{"compound": "amorphous HfO2 with 6.7 OH per nm²", "system": "reaction O-[C2H6ClSi]* + Hf(NMe2)4 → O-Hf(NMe2)3* + [C2H6ClSi]NMe2 (Hf(NMe2)4 = tetrakis(dimethylamido)hafnium) at a full inhibitor layer of dichlorodimethylsilane (bound by SiMe2Cl2 + H* → SiC2H6Cl* + HCl; 3.3 per nm²), less one molecule per cell,, 1.19 nm² cell", "method": "r2SCAN+rVV10", "remark": "not checked against measurements; one patch of a glass that a learned potential made", "reaction energy (from the separated reactants to the adsorbed products) [eV]": 0.19, "reaction energy (from the separated reactants to the separated products) [eV]": -0.62}
{"compound": "bare TiN(100)", "system": "reaction Ru(tmm)(CO)3 → Ru(tmm)(CO)2* + CO* (Ru(tmm)(CO)3 = tricarbonyl(trimethylenemethane)ruthenium) at a full inhibitor layer of (dimethylamino)dimethyl(octyl)silane (bound by SiMe2(nOct)(NMe2) → SiC12H28N* + ½ H2; 1.1 per nm²), 1.78 nm² cell", "method": "optB88-vdW//r2SCAN+rVV10", "remark": "not checked against measurements; other bonds change too", "reaction energy (from the separated reactants to the adsorbed products) [eV]": -0.60}
{"compound": "non-crystalline SiO2 with an areal fluorine density of 4.1 atoms nm⁻²", "system": "reaction MoOCl4 → MoOCl3* + Cl* (opening one of the surface's Si-O bonds), surface cell area 1.45 nm²", "method": "ωB97M-V//r2SCAN+rVV10", "remark": "not checked against measurements; one patch of a glass that a learned potential made; the slab has a lower form", "reaction energy (from the separated reactants to the adsorbed products) [eV]": -0.56}